## NaPa2WO8 (space group Cmmm)
HSE06 results
maximum magnitude of the atomic-sphere moment μ(W): 0.40 Bohr magnetons

## BaLa<sub>4</sub>Cu<sub>5</sub>O<sub>12</sub> (space group P4/m)
HSE06 results
maximum magnitude of the atomic-sphere moment μ(Cu): 0.67 Bohr magnetons

## Li<sub>2</sub>PaO<sub>3</sub> (space group Cmmm)
HSE06 results
maximum magnitude of the atomic-sphere moment μ(Pa): 0.76 Bohr magnetons

## Cs<sub>2</sub>CuF<sub>4</sub> (space group Cmce)
HSE06 results
maximum magnitude of the atomic-sphere moment μ(Cu): 0.81 Bohr magnetons

## NaMgVCl6 (space group P-31c)
HSE06 results
maximum magnitude of the atomic-sphere moment μ(V): 1.76 Bohr magnetons

## RbNaCuBr<sub>4</sub> (space group P-1)
HSE06 results
maximum magnitude of the atomic-sphere moment μ(Cu): 0.57 Bohr magnetons
maximum magnitude of the atomic-sphere moment μ(Br): 0.10 Bohr magnetons

## KCo<sub>2</sub>PdCl<sub>8</sub> (space group P-1)
HSE06 results
maximum magnitude of the atomic-sphere moment μ(Co): 2.55 Bohr magnetons
maximum magnitude of the atomic-sphere moment μ(Pd): 0.53 Bohr magnetons

## NaTiNbSe<sub>4</sub> (space group Cm)
HSE06 results
maximum magnitude of the atomic-sphere moment μ(Nb): 0.79 Bohr magnetons
maximum magnitude of the atomic-sphere moment μ(Ti): 0.57 Bohr magnetons

## Li3MnRhO6 (space group C2)
HSE06 results
maximum magnitude of the atomic-sphere moment μ(Mn): 2.65 Bohr magnetons
maximum magnitude of the atomic-sphere moment μ(Rh): 0.96 Bohr magnetons
maximum magnitude of the atomic-sphere moment μ(O): 0.19 Bohr magnetons

## MnPtO<sub>4</sub> (space group Cmmm)
HSE06 results
maximum magnitude of the atomic-sphere moment μ(Mn): 2.64 Bohr magnetons

## KFe<sub>3</sub>F<sub>9</sub> (space group Amm2)
HSE06 results
maximum magnitude of the atomic-sphere moment μ(Fe): 4.07 Bohr magnetons
maximum magnitude of the atomic-sphere moment μ(F): 0.10 Bohr magnetons

## Cs<sub>2</sub>RbTiCl<sub>6</sub> (space group C2/m)
HSE06 results
maximum magnitude of the atomic-sphere moment μ(Ti): 0.83 Bohr magnetons